DFT (r2SCAN) gives the (110) monoclinic Bi₂CoFeO₆ surface in Cm, monoclinic (remark: may be polar) a surface energy of 0.82 J m-2.
hybrid DFT (HSE06) gives cubic Sb in I4̄3m, cubic a calculated lowest direct bandgap of 1.42 eV.